First-principles data

Crystal	Space group	Case	Theory	Remark	Result
HfNi4P2	P42/mnm	r2SCAN structure	DFT-PBEsol	-	mean Fermi velocity 2.70 ×10⁵ m/s
Y:ZrO₂ in the antipolar Pbca phase, 6.25 cation% Y, with compensating V_O on 1.56% of O sites	-	εxx = εyy = +3% referred to the polar phase's (111) plane, this phase's own lowest-energy orientation, one SQS realization, Zr₃₀Y₂O₆₃	r2SCAN+rVV10	-	mean Bader charge of Y 2.25 e; mean Bader charge of Zr 2.69 e; mean Bader charge of O -1.35 e
a-InGaZnO₄	-	In atom (bonded to 6 O; 3.51 Å from the defect) at an O vacancy (charge +2; the missing O was bonded to 2 Ga and 1 Zn; nearest metals Ga at 2.3 Å, Zn at 2.6 Å, Ga at 3.0 Å, Ga at 3.4 Å and Zn at 3.4 Å)	LAK on r2SCAN geometries	such values missed their lab check, which had only other elements; a learned potential made the glass	quadrupole coupling C_Q of ¹¹⁵In 187 MHz
silicon (100) surface, initially bare with p(2×2) buckled dimers, with 5.1 × 10¹⁴ H atoms/cm² adsorbed	-	removal of one surface atom as SiH4(g), surface area of 1.18 nm² per cell	HSE06//r2SCAN+rVV10	not checked against measurements; an upper bound	removal energy (at the easiest site found, with any ligands taken from the surface) 5.86 eV